Calculated properties

1. trigonal Nb3TiC2Ge2 (space group #156): PET-MAD-S 1.6 (machine-learned potential) volume 14.0 Å³/atom
2. orthorhombic BaSrHfS4 (space group #65), +1% biaxial strain in the (001) plane, other dimensions held: HSE06 calculated band gap 1.57 eV
3. hexagonal PbZnOTe (space group #186): evGW0@PBEsol calculated band gap 1.60 eV
4. InPO (space group C2/m): HSE06+D3(BJ) (remark: doubtful: it includes the strain energy of another functional's geometry) formation energy -0.69 eV/atom